Calculated properties

ωB97X-D3(BJ) gives the transition state of the gas-phase addition Mo((CH3)3CN)2Cl2 + SiH4 → Mo((CH3)3CNH)((CH3)3CN)(SiH3)Cl2 (on the S = 0 spin surface) a H-Si distance (breaking bond) of 1.92 Å, a H-Si Mayer bond order (breaking bond) of 0.30, a Mo-Si distance (forming bond) of 2.61 Å, a Mo-Si Mayer bond order (forming bond) of 0.73, a H-N distance (forming bond) of 1.40 Å and a H-N Mayer bond order (forming bond) of 0.34.